* 3C-CSi in F4̄3m, substitutional Ir on the Si site, 3C polytype, charge 0, spin 1/2, about Cs symmetry, nucleus: Si with 4 C at 1.88 to 1.91 Å, 3.1 Å from the atom with the most spin: hybrid DFT (HSE06) (remark: probably depends on the cell's size; the isotropic part lacks core polarization) isotropic HFCC of ²⁹Si -10.7 MHz, axial component b of the ²⁹Si hyperfine tensor (A∥ = a + 2b) -0.75 MHz